Computed values

At the PW91 level, a two-dimensional crystal of WMoTe4 shows a directionally averaged hole effective mass (harmonic mean) of 0.537 m_e. According to PBEsol, ScGa4Al3N8 in Pm has a directionally averaged hole effective mass (harmonic mean) of 0.736 m_e. According to PBE+D3(BJ), Al8Te2Se3S3 in P3m1 has a directionally averaged hole effective mass (harmonic mean) of 0.314 m_e. At the PBEsol level, PbCdSSe in Pmm2 (remark: doubtful) shows a directionally averaged hole effective mass (harmonic mean) of 0.703 m_e.